Calculated properties

Task: estimate the PBE+D3 result for CdS3SeZn3 (R3m, no. 160).
Answer: calculated band gap 1.55 eV